Task: estimate the RPBE result for Ru substituting for Sc at the Σ5 (310)[001] symmetric tilt grain boundary in L1_2-Al3Sc (one solute atom per 1.06 nm²) (remark: not checked against measurements; the solute relaxes over 1 Å off that site).
Answer: energy change on moving the solute from a substitutional site in bulk Al3Sc to the most stable segregation site -0.95 eV